SbSCl [Pnma], on the lattice of SbSBr | PBE+D3(BJ) | mean distance to the nearest neighbour: 2.604 Å | mean distance from the Cl site to its 2 nearest neighbours: 2.800 Å
Fe3Ni5Zn2 [P4/mmm, No. 123], +1.5% biaxial strain in the (001) plane, other dimensions held | GGA-PBE | mean distance to the nearest neighbour: 2.531 Å | shortest distance from Fe to its first shell of neighbours: 2.513 Å | longest distance from Fe to its first shell of neighbours: 2.619 Å
TaNbMo3 [R3m, No. 160], +3.6% uniaxial strain along [1-100], other dimensions held | GGA-PBE | mean distance to the nearest neighbour: 2.762 Å | shortest distance from Ta to its first shell of neighbours: 2.792 Å | longest distance from Ta to its first shell of neighbours: 3.280 Å
ordered Ta1.5Nb1.5C2 [P3m1, No. 156], on the lattice of Hf3Nb3C4 | r²SCAN | mean distance to the nearest neighbour: 2.209 Å | mean distance from the Ta site to its first shell of neighbours: 2.270 Å